methylated silica glass (SiCOH) with three Si atoms per methyl group (simulation cell Si30C10O55H30), one H2O molecule, transition-state structure in one cell's limiting constriction, whose centre lies 1.13 Å from the nearest atom of the undistorted network, shortest contact 1.84 Å from guest H to host O / r2SCAN+rVV10 (remark: the glass is a bond-switching model) / 7th highest harmonic vibrational wavenumber of the guest in the rigid glass: 220 1/cm / 8th highest harmonic vibrational wavenumber of the guest in the rigid glass: 180 1/cm
In-site Mg near the a-HfO2/a-In3GaZn2O8 interface, 3.2 Å from interface 1 on the amorphous In3GaZn2O8 side / HSE06 (remark: one site in one model; shallow levels aren't counted) / energetically favored charge state with the Fermi level at the top of the valence band of amorphous In3GaZn2O8: 1 e / most stable charge state when E_F lies at the CBM of a-In3GaZn2O8: -1 e
a-InGaZnO (In:Ga:Zn = 3:1:2), In atom (bonded to 6 O at 2.09 to 2.55 Å), sample 4, generated by quenching, no defect introduced / r²SCAN (remark: such values missed their lab check, which had only other elements; a learned potential made the glass) / C_Q (e²qQ/h) of ¹¹⁵In: 205 MHz / quadrupole asymmetry parameter η: 0.70
a-InGaZnO4 at a low density of 5.53 g/cm³, Ga atom (bonded to 5 O at 1.84 to 2.05 Å), sample 7, generated by quenching, no defect introduced / r2SCAN with semicore states (remark: such values missed their lab check; a learned potential made the glass) / ⁷¹Ga quadrupolar coupling constant C_Q: -13.5 MHz